Crystal  System  Theory  Remark  Result
amorphous TiO2 with 4.1 OH per nm²  MoO2Cl2 adsorbed on a full inhibitor layer of ethanol (bound by EtOH + OH* → C2H5O* + H2O; 4.1 per nm²), less one molecule per cell,, 1.46 nm² cell, gas at 10 Pa  transition-state theory on optB88-vdW//r²SCAN+rVV10  not checked against measurements; one patch of a glass that a learned potential made; with estimated vibrations  log10 of the fractional coverage of physisorbed or chemisorbed intact molecules in equilibrium with the gas at 400 °C, not counting reactions -3.4
W(110) with a (2×1) overlayer of 0.5 ML O in threefold hollow sites  H2 adsorbed, 1.13 nm² cell, gas at 10 Pa  transition-state theory on optB88-vdW//r²SCAN+rVV10  not checked against measurements  log10 of the fractional coverage of physisorbed or chemisorbed intact molecules in equilibrium with the gas at 250 °C, not counting reactions -6.4
TiN(111), with a full layer of O in the places of the next N, and H on one O in three  bis(cyclopentadienyl)cobalt adsorbed, 0.93 nm² cell, gas at 10 Pa  transition-state theory on optB88-vdW//r²SCAN+rVV10  not checked against measurements  log10 of the fractional coverage of physisorbed or chemisorbed intact molecules in equilibrium with the gas at 250 °C, not counting reactions -4.4
clean Cu(111)  tetrakis(tert-butoxo)hafnium adsorbed on a full inhibitor layer of pyridine (bound by pyridine → C5H4N* + ½ H2; 4.7 per nm²), 1.48 nm² cell, gas at 10 Pa  transition-state theory on r²SCAN+rVV10  not checked against measurements; with estimated vibrations  log10 of the fractional coverage of physisorbed or chemisorbed intact molecules in equilibrium with the gas at 250 °C, not counting reactions -9.4
SiOCH, modeled as methylated amorphous SiO₂ with 2.8 Si-CH₃ and 1.4 OH per nm²  bis(2,4-dimethylpentadienyl)ruthenium adsorbed, 1.45 nm² cell, gas at 10 Pa  transition-state theory on r²SCAN+rVV10  not checked against measurements; one patch of a glass that a learned potential made; the slab may have a lower form  log10 of the fractional coverage of physisorbed or chemisorbed intact molecules in equilibrium with the gas at 250 °C, not counting reactions -6.3
non-crystalline Ta₂O₅ with 4.7 surface OH groups per square nanometer  bis(dimethylamino)dimethylsilane adsorbed, 1.27 nm² cell, gas at 10 Pa  transition-state theory on ωB97M-V//r²SCAN+rVV10  not checked against measurements; one patch of a glass that a learned potential made; the slab has a lower form  log10 of the fractional coverage of physisorbed or chemisorbed intact molecules in equilibrium with the gas at 250 °C, not counting reactions -3.9
non-crystalline Al₂O₃ with 7.2 surface OH groups per square nanometer  isopropoxodimethylaluminium adsorbed on a full inhibitor layer of aniline (bound by aniline + OH* → C6H6N* + H2O; 4.5 per nm²), less one molecule per cell,, 1.11 nm² cell, gas at 10 Pa  transition-state theory on optB88-vdW//r²SCAN+rVV10  not checked against measurements; one patch of a glass that a learned potential made; the slab has a lower form; with estimated vibrations  log10 of the fractional coverage of physisorbed or chemisorbed intact molecules in equilibrium with the gas at 250 °C, not counting reactions -8.5
clean Mo(110)  trimethylindium adsorbed on a full inhibitor layer of butanethiol (bound by BuSH → C4H9S* + ½ H2; 5.9 per nm²), 1.54 nm² cell, gas at 10 Pa  transition-state theory on r²SCAN+rVV10  not checked against measurements; with estimated vibrations  log10 of the fractional coverage of physisorbed or chemisorbed intact molecules in equilibrium with the gas at 250 °C, not counting reactions -8.7
amorphous Si₃N₄ with 4.3 NH₂ and 4.3 NH per 100 Å² of surface  benzenethiol adsorbed, 1.16 nm² cell, gas at 10 Pa  transition-state theory on HSE06-D3(BJ)//r²SCAN+rVV10  not checked against measurements; one patch of a glass that a learned potential made; the slab has a lower form  log10 of the fractional coverage of physisorbed or chemisorbed intact molecules in equilibrium with the gas at 250 °C, not counting reactions -4.6
dimerized Si(100)-(2×1) surface saturated with one H atom per dimer atom  (2,4-dimethylpentadienyl)(ethylcyclopentadienyl)ruthenium adsorbed, 1.18 nm² cell, gas at 10 Pa  transition-state theory on ωB97M-V//r²SCAN+rVV10  not checked against measurements; crowded by its periodic images  log10 of the fractional coverage of physisorbed or chemisorbed intact molecules in equilibrium with the gas at 250 °C, not counting reactions -7.1
clean Ru(0001)  isopropoxodimethylaluminium adsorbed on a full inhibitor layer of acetylacetone (enol) (bound by Hacac → C5H7O2* + ½ H2; 2.5 per nm²), less one molecule per cell,, 1.57 nm² cell, gas at 10 Pa  transition-state theory on optB88-vdW//r²SCAN+rVV10  not checked against measurements; with estimated vibrations  log10 of the fractional coverage of physisorbed or chemisorbed intact molecules in equilibrium with the gas at 250 °C, not counting reactions -0.1
bare Co(0001)  tricarbonyl(2,3-dimethylbutadiene)ruthenium adsorbed, 0.84 nm² cell, gas at 10 Pa  transition-state theory on r²SCAN+rVV10  -  log10 of the fractional coverage of physisorbed or chemisorbed intact molecules in equilibrium with the gas at 250 °C, not counting reactions 0.0
Cu₂O(100) with a bridging OH density of 5.6 nm⁻², as a model of the native oxide on Cu  acetic acid adsorbed, 1.43 nm² cell, gas at 10 Pa  transition-state theory on rev-vdW-DF2//r²SCAN+rVV10  not checked against measurements  log10 of the fractional coverage of physisorbed or chemisorbed intact molecules in equilibrium with the gas at 250 °C, not counting reactions -6.1
non-crystalline HfO₂ with 6.7 surface OH groups per square nanometer  dichlorobis(cyclopentadienyl)hafnium adsorbed on a full inhibitor layer of acetic acid (bound by AcOH + OH* → C2H3O2* + H2O; 6.7 per nm²), less one molecule per cell,, 1.19 nm² cell, gas at 10 Pa  transition-state theory on r²SCAN+rVV10  not checked against measurements; a better pose may have been missed; one patch of a glass that a learned potential made; with estimated vibrations  log10 of the fractional coverage of physisorbed or chemisorbed intact molecules in equilibrium with the gas at 250 °C, not counting reactions -7.3
bare C54 TiSi₂(001) surface  MoCl5 adsorbed, 1.57 nm² cell, gas at 10 Pa  transition-state theory on optB88-vdW//r²SCAN+rVV10  not checked against measurements; the slab has a lower form  log10 of the fractional coverage of physisorbed or chemisorbed intact molecules in equilibrium with the gas at 250 °C, not counting reactions 0.0
AlN(0001) with 3/4 ML NH₂ and 1/4 ML NH₃ on the top-layer Al atoms  (1,3-cyclohexadiene)(p-cymene)ruthenium adsorbed, 1.00 nm² cell, gas at 10 Pa  transition-state theory on rev-vdW-DF2//r²SCAN+rVV10  not checked against measurements; crowded by its periodic images; the polar slab has an unscreened field  log10 of the fractional coverage of physisorbed or chemisorbed intact molecules in equilibrium with the gas at 250 °C, not counting reactions -7.2